Simulation summary

At the HSE level, C on Si's site next to interstitial Cr in diamond cubic Si (Fd-3m) (charge 0, spin 2, about Cs symmetry, nucleus: Cr with 1 C at 2.08 Å and 8 Si at 2.39 to 2.95 Å, part of the defect and with the most spin) (remark: transition-metal guests' couplings missed their lab check; the orbital term is left out, and may be large) shows an isotropic ⁵³Cr hyperfine coupling a of 10.9 MHz and an axial ⁵³Cr hyperfine coupling b (A∥ = a + 2b) of -2.59 MHz.